Calculated properties

## Si/Ti-terminated Ti5Si3(0001) with adsorbed SiH3Cl
r²SCAN+rVV10//rev-vdW-DF2 results
remark: the same calculation in rev-vdW-DF2 missed its lab check on binding energies; run without spin, with rev-vdW-DF2's change with spin added; the program warned about an electronic state
harmonic-oscillator adsorption free energy at 10 Pa, 200 °C: -1.55 eV
harmonic-oscillator adsorption free energy at 10 Pa, 300 °C: -1.29 eV
harmonic-oscillator adsorption free energy at 10 Pa, 400 °C: -1.04 eV

## MoCp(CO)2(NO) adsorbed on Mo(110)
rev-vdW-DF2 results
remark: this method missed its lab check on binding energies; some starts fell apart, so it may be short-lived
harmonic-oscillator adsorption free energy at 10 Pa, 200 °C: -4.55 eV
harmonic-oscillator adsorption free energy at 10 Pa, 300 °C: -4.21 eV
harmonic-oscillator adsorption free energy at 10 Pa, 400 °C: -3.87 eV

## PH3 adsorbed on Co/Si-terminated CoSi(100)
r²SCAN+rVV10//rev-vdW-DF2 results
remark: the same calculation in rev-vdW-DF2 missed its lab check on binding energies; the slab's lower magnetic state isn't used
harmonic-oscillator adsorption free energy at 10 Pa, 200 °C: -0.64 eV
harmonic-oscillator adsorption free energy at 10 Pa, 300 °C: -0.41 eV
harmonic-oscillator adsorption free energy at 10 Pa, 400 °C: -0.18 eV

## SiH3I/C49-TiSi2(021) (Si-terminated, a < c < b)
optB88-vdW//rev-vdW-DF2 results
remark: the same calculation in rev-vdW-DF2 missed its lab check on binding energies; some starts fell apart, so it may be short-lived
harmonic-oscillator adsorption free energy at 10 Pa, 200 °C: 0.84 eV
harmonic-oscillator adsorption free energy at 10 Pa, 300 °C: 1.08 eV
harmonic-oscillator adsorption free energy at 10 Pa, 400 °C: 1.32 eV

## CH3CH2CHCH2 on Ir(111)
r²SCAN+rVV10//rev-vdW-DF2 results
remark: the same calculation in rev-vdW-DF2 missed its lab check on binding energies
harmonic-oscillator adsorption free energy at 10 Pa, 200 °C: -0.33 eV
harmonic-oscillator adsorption free energy at 10 Pa, 300 °C: -0.05 eV
harmonic-oscillator adsorption free energy at 10 Pa, 400 °C: 0.22 eV

## WOCl3 adsorbed on Si-terminated tetragonal WSi2(112)
optB88-vdW//rev-vdW-DF2 results
remark: the same calculation in rev-vdW-DF2 missed its lab check on binding energies; the surface itself rearranges; some starts fell apart, so it may be short-lived
harmonic-oscillator adsorption free energy at 10 Pa, 200 °C: -1.46 eV
harmonic-oscillator adsorption free energy at 10 Pa, 300 °C: -1.15 eV
harmonic-oscillator adsorption free energy at 10 Pa, 400 °C: -0.83 eV

## WOCl on W(110)
r²SCAN+rVV10//rev-vdW-DF2 results
remark: the same calculation in rev-vdW-DF2 missed its lab check on binding energies
harmonic-oscillator adsorption free energy at 10 Pa, 200 °C: -5.25 eV
harmonic-oscillator adsorption free energy at 10 Pa, 300 °C: -4.95 eV
harmonic-oscillator adsorption free energy at 10 Pa, 400 °C: -4.65 eV

## cyclo-CH2CH2CH2CH2CHCH adsorbed on Ru(10-11)
optB88-vdW//rev-vdW-DF2 results
remark: the same calculation in rev-vdW-DF2 missed its lab check on binding energies
harmonic-oscillator adsorption free energy at 10 Pa, 200 °C: -0.38 eV
harmonic-oscillator adsorption free energy at 10 Pa, 300 °C: -0.11 eV
harmonic-oscillator adsorption free energy at 10 Pa, 400 °C: 0.15 eV

## ring-closed C(CH2CH3)CH2CH2CH2CH adsorbed on the silicon-terminated (111) face of CoSi2
r²SCAN+rVV10//rev-vdW-DF2 results
remark: the same calculation in rev-vdW-DF2 missed its lab check on binding energies
harmonic-oscillator adsorption free energy at 10 Pa, 200 °C: 0.51 eV
harmonic-oscillator adsorption free energy at 10 Pa, 300 °C: 0.77 eV
harmonic-oscillator adsorption free energy at 10 Pa, 400 °C: 1.02 eV

## MoOI3 adsorbed on Si-terminated hexagonal MoSi2(10-11)
optB88-vdW//rev-vdW-DF2 results
remark: the same calculation in rev-vdW-DF2 missed its lab check on binding energies; the surface itself rearranges
harmonic-oscillator adsorption free energy at 10 Pa, 200 °C: -2.11 eV
harmonic-oscillator adsorption free energy at 10 Pa, 300 °C: -1.79 eV
harmonic-oscillator adsorption free energy at 10 Pa, 400 °C: -1.48 eV

## cyclo[CH(CH3)CH2CH2CH2CH2] adsorbed on Rh(111)
rev-vdW-DF2 results
remark: this method missed its lab check on binding energies
harmonic-oscillator adsorption free energy at 10 Pa, 200 °C: 0.41 eV
harmonic-oscillator adsorption free energy at 10 Pa, 300 °C: 0.67 eV
harmonic-oscillator adsorption free energy at 10 Pa, 400 °C: 0.92 eV

## Al/Ir-terminated IrAl(110) with adsorbed AlI3
r²SCAN+rVV10//rev-vdW-DF2 results
remark: the same calculation in rev-vdW-DF2 missed its lab check on binding energies
harmonic-oscillator adsorption free energy at 10 Pa, 200 °C: -2.23 eV
harmonic-oscillator adsorption free energy at 10 Pa, 300 °C: -1.96 eV
harmonic-oscillator adsorption free energy at 10 Pa, 400 °C: -1.69 eV

## MoCl4 adsorbed on Si-terminated Mo3Si(110)
optB88-vdW//rev-vdW-DF2 results
remark: the same calculation in rev-vdW-DF2 missed its lab check on binding energies
harmonic-oscillator adsorption free energy at 10 Pa, 200 °C: -1.73 eV
harmonic-oscillator adsorption free energy at 10 Pa, 300 °C: -1.44 eV
harmonic-oscillator adsorption free energy at 10 Pa, 400 °C: -1.15 eV

## SiFI3/TaSi2(10-12) (Si-terminated)
r²SCAN+rVV10//rev-vdW-DF2 results
remark: the same calculation in rev-vdW-DF2 missed its lab check on binding energies
harmonic-oscillator adsorption free energy at 10 Pa, 200 °C: 0.71 eV
harmonic-oscillator adsorption free energy at 10 Pa, 300 °C: 0.98 eV
harmonic-oscillator adsorption free energy at 10 Pa, 400 °C: 1.24 eV

## CH3CHNCH3 adsorbed on Al/Rh-terminated RhAl(110)
rev-vdW-DF2 results
remark: this method missed its lab check on binding energies
harmonic-oscillator adsorption free energy at 10 Pa, 200 °C: 0.26 eV
harmonic-oscillator adsorption free energy at 10 Pa, 300 °C: 0.54 eV
harmonic-oscillator adsorption free energy at 10 Pa, 400 °C: 0.83 eV

## AlHI2/Al3Ta(110) (Al-terminated)
RPBE//rev-vdW-DF2 results
remark: the same calculation in rev-vdW-DF2 missed its lab check on binding energies
harmonic-oscillator adsorption free energy at 10 Pa, 200 °C: -0.33 eV
harmonic-oscillator adsorption free energy at 10 Pa, 300 °C: -0.05 eV
harmonic-oscillator adsorption free energy at 10 Pa, 400 °C: 0.22 eV